Simulation summary

| crystal | case | method | remark | jump length across the barrier [angstrom] | largest net atomic displacement in the glass network on barrier crossing [angstrom] | single-jump E_a from the less stable side (coarser settings) [eV] | diffusion barrier of that individual hop from its more stable site, with coarser settings [eV] |
|---|---|---|---|---|---|---|---|
| densified non-crystalline SiO2 | one CO molecule, diffusion bottleneck of a single cell, in an Si8O8 ring, centered 1.67 Å from the closest atom of the guest-free glass, closest contact d(C–O) = 2.42 Å | r2SCAN+rVV10 | the glass is a bond-switching model | 8.3 | 0.3 | 1.38 | 1.77 |
| organosilicate glass (SiCOH) with 25% of the bridging O atoms replaced by CH2 (Si32C16O48H32 supercell) | one CO2 molecule, at the bottleneck of a single glass model, ring made of 9 Si, 1 C and 8 O, centered 2.24 Å from the nearest atom of the undeformed glass, closest gas–glass pair O–H at 2.08 Å | r2SCAN+rVV10 | the glass is a bond-switching model; a lower path may be missing | 2.0 | 1.5 | 0.28 | 0.75 |
| amorphous Si28B6P4O75 (BPSG, 3 B : 2 P : 14 Si) | one N2 molecule, one cell's bottleneck, ring composition 7 Si, 1 B, 3 P, 11 O, center 2.39 Å from the nearest unperturbed host atom, shortest guest–host distance 2.58 Å (N–O) | r2SCAN+rVV10 | the glass is a bond-switching model | 5.6 | 0.5 | 0.34 | 0.53 |
| amorphous SiO2 with one OH group per six Si atoms (Si36O75H6 model) | one NH3 molecule, diffusion bottleneck of a single cell, in an Si10O10 ring, centered 2.37 Å from the closest atom of the guest-free glass, closest contact d(H–O) = 1.88 Å | r2SCAN+rVV10 | the glass is a bond-switching model; a lower path may be missing | 3.8 | 0.2 | 0.39 | 0.67 |